First-principles data

- triclinic C12H8Br2AuN4 (P-1): MS-B86bl (remark: doubtful: a missing or small moment may come from starting with too little spin, or none) density of electronic states g(E) within roughly 0.4 eV on either side of the Fermi level 0.104 states/eV per atom
- trigonal Al3Ca3NbO14Si2 (P321): r²SCAN K0 113 GPa